Computed values

Ba2CaSnTe4 in P2/m; hybrid DFT (HSE06); theoretical electronic band gap 2.11 eV